Calculated properties

At the r2SCAN meta-GGA level, Cu<sub>3</sub>Ge (I4/mmm) shows an interband imaginary permittivity ε″ at 0.5 eV of 106, an interband imaginary permittivity ε″ at 0.75 eV of 62, an interband imaginary permittivity ε″ at 1 eV of 28, an interband imaginary permittivity ε″ at 1.25 eV of 16, an interband imaginary permittivity ε″ at 1.5 eV of 15 and an interband imaginary permittivity ε″ at 2 eV of 10.

According to r2SCAN meta-GGA, TiNi6Sn (P4/mmm) has an interband imaginary permittivity ε″ at 3 eV of 15 and an interband imaginary permittivity ε″ at 5 eV of 6.6.

According to r2SCAN meta-GGA, CuHfIrPt (Pmmm) has an interband imaginary permittivity ε″ at 0.5 eV of 9.5, an interband imaginary permittivity ε″ at 0.75 eV of 14, an interband imaginary permittivity ε″ at 1 eV of 16, an interband imaginary permittivity ε″ at 1.25 eV of 18, an interband imaginary permittivity ε″ at 1.5 eV of 27 and an interband imaginary permittivity ε″ at 2 eV of 35.

At the r2SCAN meta-GGA level, Al<sub>5</sub>LaPt (P4/mmm) shows an interband imaginary permittivity ε″ at 3 eV of 19 and an interband imaginary permittivity ε″ at 5 eV of 7.3.

According to r2SCAN meta-GGA, Ag<sub>3</sub>La<sub>2</sub>PdSn<sub>4</sub> (P-4m2) has an interband imaginary permittivity ε″ at 3 eV of 11 and an interband imaginary permittivity ε″ at 5 eV of 6.6.

At the r2SCAN meta-GGA level, Bi<sub>2</sub>Si<sub>2</sub>Zr<sub>5</sub> (Cmce) shows an interband imaginary permittivity ε″ at 0.5 eV of 53, an interband imaginary permittivity ε″ at 0.75 eV of 50, an interband imaginary permittivity ε″ at 1 eV of 38, an interband imaginary permittivity ε″ at 1.25 eV of 27, an interband imaginary permittivity ε″ at 1.5 eV of 22 and an interband imaginary permittivity ε″ at 2 eV of 16.

According to r2SCAN meta-GGA, Co<sub>3</sub>Mn<sub>2</sub>Zn (Cmmm) has an interband imaginary permittivity ε″ at 0.5 eV of 47, an interband imaginary permittivity ε″ at 0.75 eV of 32, an interband imaginary permittivity ε″ at 1 eV of 27, an interband imaginary permittivity ε″ at 1.25 eV of 22, an interband imaginary permittivity ε″ at 1.5 eV of 19 and an interband imaginary permittivity ε″ at 2 eV of 16.

At the r2SCAN meta-GGA level, Ta3Rh3Pd2 (Pmmm) shows an interband imaginary permittivity ε″ at 0.5 eV of 74, an interband imaginary permittivity ε″ at 0.75 eV of 48, an interband imaginary permittivity ε″ at 1 eV of 35, an interband imaginary permittivity ε″ at 1.25 eV of 39, an interband imaginary permittivity ε″ at 1.5 eV of 41 and an interband imaginary permittivity ε″ at 2 eV of 33.

At the r2SCAN meta-GGA level, Tb3ReB7 (Cmcm) shows an interband imaginary permittivity ε″ at 3 eV of 13 and an interband imaginary permittivity ε″ at 5 eV of 9.3.

At the r2SCAN meta-GGA level, Ga<sub>2</sub>In<sub>2</sub>Sn (C2/m) shows an interband imaginary permittivity ε″ at 0.5 eV of 170, an interband imaginary permittivity ε″ at 0.75 eV of 120, an interband imaginary permittivity ε″ at 1 eV of 93, an interband imaginary permittivity ε″ at 1.25 eV of 71, an interband imaginary permittivity ε″ at 1.5 eV of 56 and an interband imaginary permittivity ε″ at 2 eV of 33.

At the r2SCAN meta-GGA level, Pt2CuIn (P4/mmm) shows an interband imaginary permittivity ε″ at 3 eV of 12 and an interband imaginary permittivity ε″ at 5 eV of 6.1.

At the r2SCAN meta-GGA level, Ca<sub>3</sub>Pd<sub>4</sub>Zn<sub>4</sub> (Immm) shows an interband imaginary permittivity ε″ at 3 eV of 6.2 and an interband imaginary permittivity ε″ at 5 eV of 4.1.

According to r2SCAN meta-GGA, Ca<sub>2</sub>GaPd<sub>4</sub>Si<sub>3</sub> (P-4m2) has an interband imaginary permittivity ε″ at 3 eV of 3.8 and an interband imaginary permittivity ε″ at 5 eV of 5.9.

According to r2SCAN meta-GGA, AgGdMg<sub>2</sub> (Fm-3m) has an interband imaginary permittivity ε″ at 3 eV of 9.0 and an interband imaginary permittivity ε″ at 5 eV of 7.6.

At the r2SCAN meta-GGA level, CZr<sub>2</sub> (P4<sub>2</sub>/mnm) shows an interband imaginary permittivity ε″ at 0.5 eV of 29, an interband imaginary permittivity ε″ at 0.75 eV of 23, an interband imaginary permittivity ε″ at 1 eV of 18, an interband imaginary permittivity ε″ at 1.25 eV of 19, an interband imaginary permittivity ε″ at 1.5 eV of 13 and an interband imaginary permittivity ε″ at 2 eV of 11.

At the r2SCAN meta-GGA level, Ge<sub>3</sub>RhY (Pmn2<sub>1</sub>) shows an interband imaginary permittivity ε″ at 3 eV of 14 and an interband imaginary permittivity ε″ at 5 eV of 10.

At the r2SCAN meta-GGA level, Bi<sub>3</sub>C<sub>2</sub>Sc<sub>6</sub> (I4/mmm) shows an interband imaginary permittivity ε″ at 3 eV of 17 and an interband imaginary permittivity ε″ at 5 eV of 8.1.

According to r2SCAN meta-GGA, Ca<sub>4</sub>MgSr<sub>4</sub> (I4/mmm) has an interband imaginary permittivity ε″ at 0.5 eV of 57, an interband imaginary permittivity ε″ at 0.75 eV of 29, an interband imaginary permittivity ε″ at 1 eV of 19, an interband imaginary permittivity ε″ at 1.25 eV of 14, an interband imaginary permittivity ε″ at 1.5 eV of 13 and an interband imaginary permittivity ε″ at 2 eV of 4.6.

According to r2SCAN meta-GGA, Ge<sub>2</sub>LaMgPt<sub>2</sub> (P-3m1) has an interband imaginary permittivity ε″ at 0.5 eV of 27, an interband imaginary permittivity ε″ at 0.75 eV of 31, an interband imaginary permittivity ε″ at 1 eV of 22, an interband imaginary permittivity ε″ at 1.25 eV of 16, an interband imaginary permittivity ε″ at 1.5 eV of 13 and an interband imaginary permittivity ε″ at 2 eV of 9.7.

According to r2SCAN meta-GGA, AsBi<sub>3</sub>Pd<sub>4</sub>Sr<sub>2</sub> (P-4m2) has an interband imaginary permittivity ε″ at 0.5 eV of 81, an interband imaginary permittivity ε″ at 0.75 eV of 51, an interband imaginary permittivity ε″ at 1 eV of 37, an interband imaginary permittivity ε″ at 1.25 eV of 21, an interband imaginary permittivity ε″ at 1.5 eV of 15 and an interband imaginary permittivity ε″ at 2 eV of 7.7.

According to r2SCAN meta-GGA, CaPt<sub>4</sub>Zn<sub>8</sub> (I4/mmm) has an interband imaginary permittivity ε″ at 0.5 eV of 106, an interband imaginary permittivity ε″ at 0.75 eV of 49, an interband imaginary permittivity ε″ at 1 eV of 26, an interband imaginary permittivity ε″ at 1.25 eV of 17, an interband imaginary permittivity ε″ at 1.5 eV of 13 and an interband imaginary permittivity ε″ at 2 eV of 7.0.

According to r2SCAN meta-GGA, CoSi<sub>2</sub>Y (Cmcm) has an interband imaginary permittivity ε″ at 3 eV of 12 and an interband imaginary permittivity ε″ at 5 eV of 9.7.

At the r2SCAN meta-GGA level, Pd8SnGe2 (C2/m) shows an interband imaginary permittivity ε″ at 0.5 eV of 82, an interband imaginary permittivity ε″ at 0.75 eV of 38, an interband imaginary permittivity ε″ at 1 eV of 25, an interband imaginary permittivity ε″ at 1.25 eV of 20, an interband imaginary permittivity ε″ at 1.5 eV of 21 and an interband imaginary permittivity ε″ at 2 eV of 16.

According to r2SCAN meta-GGA, Ca<sub>2</sub>GaGe<sub>3</sub> (Fmmm) has an interband imaginary permittivity ε″ at 0.5 eV of 51, an interband imaginary permittivity ε″ at 0.75 eV of 34, an interband imaginary permittivity ε″ at 1 eV of 23, an interband imaginary permittivity ε″ at 1.25 eV of 16, an interband imaginary permittivity ε″ at 1.5 eV of 13 and an interband imaginary permittivity ε″ at 2 eV of 13.

At the r2SCAN meta-GGA level, AlMo<sub>2</sub>Sc (F-43m) shows an interband imaginary permittivity ε″ at 3 eV of 22 and an interband imaginary permittivity ε″ at 5 eV of 8.9.

At the r2SCAN meta-GGA level, Yb2Cu2In (P4/mbm) shows an interband imaginary permittivity ε″ at 0.5 eV of 84, an interband imaginary permittivity ε″ at 0.75 eV of 85, an interband imaginary permittivity ε″ at 1 eV of 39, an interband imaginary permittivity ε″ at 1.25 eV of 27, an interband imaginary permittivity ε″ at 1.5 eV of 18 and an interband imaginary permittivity ε″ at 2 eV of 14.

At the r2SCAN meta-GGA level, KInGe (P4/nmm) shows an interband imaginary permittivity ε″ at 0.5 eV of 2.4, an interband imaginary permittivity ε″ at 0.75 eV of 2.7, an interband imaginary permittivity ε″ at 1 eV of 3.9, an interband imaginary permittivity ε″ at 1.25 eV of 3.4, an interband imaginary permittivity ε″ at 1.5 eV of 5.4 and an interband imaginary permittivity ε″ at 2 eV of 20.

At the r2SCAN meta-GGA level, Cr<sub>3</sub>Mn (Immm) shows an interband imaginary permittivity ε″ at 3 eV of 18 and an interband imaginary permittivity ε″ at 5 eV of 11.

According to r2SCAN meta-GGA, Ag<sub>3</sub>Mg<sub>3</sub>Zn<sub>2</sub> (Immm) has an interband imaginary permittivity ε″ at 3 eV of 7.6 and an interband imaginary permittivity ε″ at 5 eV of 2.0.

At the r2SCAN meta-GGA level, AlMg<sub>5</sub>Zn<sub>2</sub> (P6<sub>3</sub>/mmc) shows an interband imaginary permittivity ε″ at 0.5 eV of 52, an interband imaginary permittivity ε″ at 0.75 eV of 77, an interband imaginary permittivity ε″ at 1 eV of 44, an interband imaginary permittivity ε″ at 1.25 eV of 27, an interband imaginary permittivity ε″ at 1.5 eV of 36 and an interband imaginary permittivity ε″ at 2 eV of 39.

At the r2SCAN meta-GGA level, Ag<sub>5</sub>Y<sub>2</sub> (Ibam) shows an interband imaginary permittivity ε″ at 0.5 eV of 86, an interband imaginary permittivity ε″ at 0.75 eV of 52, an interband imaginary permittivity ε″ at 1 eV of 40, an interband imaginary permittivity ε″ at 1.25 eV of 25, an interband imaginary permittivity ε″ at 1.5 eV of 17 and an interband imaginary permittivity ε″ at 2 eV of 10.

According to r2SCAN meta-GGA, PdTe (Imm2) has an interband imaginary permittivity ε″ at 3 eV of 5.2 and an interband imaginary permittivity ε″ at 5 eV of 6.3.